DFT results

Compound, Space group, Method, Result
MgIn3Ga4, C2/m, r²SCAN, "ħω_p 7.49 eV; vF,rms 10.9 ×10⁵ m/s; ρ·λ 10.1 ×10⁻¹⁶ Ω m²; min. plasma freq. 6.94 eV; ωp,max 7.79 eV; electrical resistivity times electron mean free path (ρ·λ) for transport along the best axis 9.28 ×10⁻¹⁶ Ω m²"
Mn5Rh6Sb, "Immm, orthorhombic", r²SCAN, "ħω_p 3.55 eV; vF,rms 3.80 ×10⁵ m/s; ρ·λ 16.6 ×10⁻¹⁶ Ω m²; min. plasma freq. 3.03 eV; ωp,max 3.84 eV; electrical resistivity times electron mean free path (ρ·λ) for transport along the best axis 14.9 ×10⁻¹⁶ Ω m²"
FeMnZr, "Pm, monoclinic", r²SCAN, "ħω_p 1.71 eV; vF,rms 1.70 ×10⁵ m/s; ρ·λ 31.0 ×10⁻¹⁶ Ω m²; min. plasma freq. 1.59 eV; ωp,max 1.85 eV; electrical resistivity times electron mean free path (ρ·λ) for transport along the best axis 27.2 ×10⁻¹⁶ Ω m²"
Al4Au4Ba3, "I-43m, cubic", r²SCAN, "ħω_p 2.45 eV; vF,rms 2.05 ×10⁵ m/s; ρ·λ 20.3 ×10⁻¹⁶ Ω m²"